Compound & Space group & Method & Result \\
\hline
Y$_2$MgS$_4$ & Cmc2$_1$, orthorhombic & DFT (r2SCAN) & elastic stiffness C11 161 GPa; elastic stiffness C12 40.6 GPa; elastic stiffness C13 40.5 GPa; elastic stiffness C22 117 GPa; elastic stiffness C23 55.6 GPa; elastic stiffness C33 127 GPa \\
titanite-type CaSi$_2$O$_5$ & C2/c, monoclinic & DFT (r2SCAN) & elastic stiffness C44 28.6 GPa; elastic stiffness C55 114 GPa; elastic stiffness C66 97.1 GPa; elastic stiffness C15 51.7 GPa; elastic stiffness C25 10.4 GPa; elastic stiffness C35 -7.6 GPa \\